Computed values

compound & space group & case & method & remark & result \\
\hline
Mo3ReTe8 & Pmm2 & Sb substituting for Te (site 4 of 4), 12.5% Sb & r2SCAN+rVV10 & - & density of states within about 0.4 eV of the Fermi level 0.459 states/eV per atom \\
MoSeTe & Pnma, no. 62 & ultrathin sheet, 1 ML & PBE+D3(BJ) & - & cleavage energy 0.61 J/m2 \\
AlTlF4 & I4/mcm, no. 140 & V_F (q = 0) (2-fold site), supercell of 24 atoms & DFT (PBE) & - & net spin moment of the cell 1 μB; largest spin moment on one atom 0.294 μB \\
Al2PtRu & Fm-3m, no. 225 & Ga_Al, 25% Ga substitution & LAK & - & density of states within about 0.4 eV of the Fermi level 0.318 states/eV per atom \\
rutile HfO2 & P42/mnm & (001) surface, 4.8 Å film & MACE-MPA-0 (machine-learned potential) & - & surface energy 2.24 J/m2 \\
Co2C(100) surface & Pnnm, no. 58 & 4.3 Å thick film & WC & - & density of states within about 0.2 eV of the Fermi level 1.230 states/eV per atom; spin polarisation near the Fermi level -58.40 %; largest spin moment on one atom 1.004 μB \\
ZnYNaN2 & I4mm, no. 107 & - & PET-OMAD-S (machine-learned potential) & - & shear modulus (Hill average) 41.91 GPa; Young's modulus (Hill average) 108.6 GPa; elastic constant C11 147.2 GPa; elastic constant C12 42.87 GPa; elastic constant C13 44.05 GPa; elastic constant C33 271.1 GPa \\
Co2NiS4 & I41/amd, no. 141 & Pb_Co, site fraction 1/8 & DFT (PBE) & - & substitution energy 2.61 eV \\
Al3Ni(11-20) surface & R-3m, no. 166 & 7.0 Å thick film & DFT (PBEsol) & - & density of states within about 0.2 eV of the Fermi level 0.510 states/eV per atom \\
MgNiO2 & R-3m & neutral Ni vacancy, 28-atom cell & PBE0 & doubtful: the step to a band edge, which was taken from another method's bands, may not hold here & computed gap between filled and empty levels 0.000 eV \\
CdBe5O6 & Cm, no. 8 & V_Be (q = 0) (site 1 of 5), supercell of 36 atoms & DFT-LDA & - & net spin moment of the cell 2 μB; largest spin moment on one atom 0.266 μB \\
Zn3Cd2MgO6 & Cm, no. 8 & - & DFT (PBEsol) & - & mean distance from Zn to its 4 nearest neighbours 1.993 Å \\